{"formula": "Zn/Si co-substituted GaN in the layered hexagonal phase, kept flat, with cation-site fractions of 8.33% and 8.33%, respectively", "case": "εxx = εyy = +2% referred to the wurtzite phase's (0001) plane, one SQS realization, Ga40Zn4Si4N48", "xc": "r2SCAN+rVV10", "remark": "not checked against measurements", "lattice parameter a [angstrom]": 3.225, "c-axis lattice parameter [angstrom]": 4.815}
{"formula": "rock salt AlN with B on 4.17% of the cation sites and La on 4.17% of the cation sites", "case": "stress-free, one quasi-random Al44B2La2N48 cell", "xc": "LDA", "remark": "not checked against measurements", "lattice parameter a [angstrom]": 4.097}
{"formula": "Zn/Sn co-substituted AlN in the layered hexagonal phase, kept flat, with cation-site fractions of 4.17% and 4.17%, respectively", "case": "relaxed lattice parameters and positions (zero stress), one Al44Zn2Sn2N48 SQS, no configurational averaging", "xc": "LDA", "remark": "not checked against measurements", "lattice parameter a [angstrom]": 3.294, "c-axis lattice parameter [angstrom]": 4.173}
{"formula": "rock salt GaN with Mg on 8.33% of the cation sites and Ge on 8.33% of the cation sites", "case": "stress-free, one quasi-random Ga40Mg4Ge4N48 cell", "xc": "LDA", "remark": "not checked against measurements", "lattice parameter a [angstrom]": 4.188}
{"formula": "B3-type Zn0.67Mg0.33O:Sc with cation-site occupancies of 12.5% Sc and 6.25% compensating vacancies", "case": "relaxed lattice parameters and positions (zero stress), one Zn23Mg16Sc6O48 SQS, no configurational averaging", "xc": "r2SCAN+rVV10", "remark": "not checked against measurements", "lattice parameter a [angstrom]": 4.562}
{"formula": "rocksalt AlN co-doped with 8.33% Si on the cation sublattice and 8.33% C on the anion sublattice", "case": "relaxed lattice parameters and positions (zero stress), one Al44Si4C4N44 SQS, no configurational averaging", "xc": "r2SCAN", "remark": "not checked against measurements", "lattice parameter a [angstrom]": 4.042}
{"formula": "polar orthorhombic (Pca21) Hf0.5Zr0.5O2 with Al on 6.25% of the cation sites, Ti on 3.12% of the cation sites and compensating vacancies on 1.56% of the O sites", "case": "stress-free, one quasi-random Zr15Hf14Al2TiO63 cell", "xc": "PBEsol", "remark": "not checked against measurements", "lattice parameter a [angstrom]": 5.233, "b [angstrom]": 5.002, "c-axis lattice parameter [angstrom]": 5.042}
{"formula": "(111) superlattice composed of the perovskites CaTiO3 and CaZrO3", "case": "1/1 cation-plane sequence, zero-stress P21/c structure, pseudocubic axis convention a ≤ b ≤ c", "xc": "LDA", "remark": "not checked against measurements", "lattice parameter a [angstrom]": 3.853, "lattice constant b [angstrom]": 3.869, "c-axis lattice constant [angstrom]": 3.869, "unit-cell volume per formula unit (V/Z) [Å³]": 57.64, "average bond angle at anions shared by neighboring octahedra [degrees]": 148.1, "maximum lattice angle deviation from 90° [degrees]": 1.8}
{"formula": "wurtzite-type GaN with calcium substituted on 16.7% and zirconium on 16.7% of the cation sites", "case": "(0001) film, in-plane biaxial strain +2%, a single quasi-random Ga32Ca8Zr8N48 configuration", "xc": "LDA", "remark": "not checked against measurements", "lattice parameter a [angstrom]": 3.392, "c-axis lattice parameter [angstrom]": 5.122}
{"formula": "Al-doped BaZrO3 perovskite with 1 Al on Zr sites and 1 interstitial hydrogen per 8 f.u.", "case": "zero-stress geometry in P1, lowest-energy atomic arrangement found, axes chosen so that apc ≤ bpc ≤ cpc", "xc": "LDA", "remark": "not checked against measurements", "lattice parameter a [angstrom]": 4.104, "lattice constant b [angstrom]": 4.130, "c-axis lattice constant [angstrom]": 4.131, "unit-cell volume per formula unit (V/Z) [Å³]": 70.01, "average bond angle at anions shared by neighboring octahedra [degrees]": 171.5, "maximum lattice angle deviation from 90° [degrees]": 0.6}
{"formula": "Co-substituted ZnO in the layered hexagonal phase, kept flat, with Co at 16.7% cation-site occupancy", "case": "relaxed lattice parameters and positions (zero stress), one Zn40Co8O48 SQS, no configurational averaging", "xc": "PBEsol", "remark": "not checked against measurements", "lattice parameter a [angstrom]": 3.410, "c-axis lattice parameter [angstrom]": 4.457}
{"formula": "Lu-doped polar orthorhombic HfO2 (Pca2₁) with Lu on 6.25% of cation sites and charge-compensating vacancies on 1.56% of O sites", "case": "(111) film, in-plane biaxial strain -2%, a single quasi-random Hf30Lu2O63 configuration", "xc": "PBEsol", "remark": "not checked against measurements", "lattice parameter a [angstrom]": 5.186, "b [angstrom]": 4.992, "c-axis lattice parameter [angstrom]": 5.044}
{"formula": "(001) superlattice composed of the perovskites BaTiO3 and BaSnO3", "case": "3 and 1 cation planes in turn, stress-free, space group Amm2, pseudocubic axes a ≤ b", "xc": "PBEsol", "remark": "not checked against measurements", "lattice parameter a [angstrom]": 4.057, "lattice constant b [angstrom]": 4.057, "c-axis lattice constant [angstrom]": 3.979, "unit-cell volume per formula unit (V/Z) [Å³]": 65.48, "average bond angle at anions shared by neighboring octahedra [degrees]": 173.4, "maximum lattice angle deviation from 90° [degrees]": 0.3}
{"formula": "Ruddlesden-Popper-type Sr4Sn3O10", "case": "P21/c symmetry, relaxed to zero stress, a ≤ b along the ideal RP parent axes", "xc": "r2SCAN+rVV10", "remark": "the Ruddlesden-Popper cell can't hold tilts that may lower it", "lattice parameter a [angstrom]": 4.045, "lattice constant b [angstrom]": 4.045, "c-axis lattice constant [angstrom]": 28.727, "unit-cell volume per formula unit (V/Z) [Å³]": 235.02}
{"formula": "anatase TiO2 with 1 In for Ti and 1 Sb for Ti in 16 formula units", "case": "lowest arrangement found, stress-free, space group Pm, the ideal anatase cell's axes a ≤ b", "xc": "LDA", "remark": "not checked against measurements", "lattice parameter a [angstrom]": 3.758, "lattice constant b [angstrom]": 3.772, "c-axis lattice constant [angstrom]": 9.633, "unit-cell volume per formula unit (V/Z) [Å³]": 34.13}
{"formula": "Mg/Hf co-doped zinc-blende Al0.75Sc0.25N (4.17% Mg and 4.17% Hf, as fractions of cation sites)", "case": "relaxed lattice parameters and positions (zero stress), one Al32Sc12Hf2Mg2N48 SQS, no configurational averaging", "xc": "LDA", "remark": "not checked against measurements", "lattice parameter a [angstrom]": 4.493}